[HSE] one Cl atom replacing one O atom in amorphous In-Zn oxide (In:Zn atomic ratio 2:1), O site, d(O–Zn) = 1.96, 2.04 Å and d(O–In) = 2.13, 2.20 Å in the pristine structure (remark: a learned potential made the glass; not checked against measurements; one site in one model): Fermi level, counted upwards from the conduction band minimum, at which the ion takes two electrons and parts into a neutral O vacancy and a distant ion (charge +1) = 0.87 eV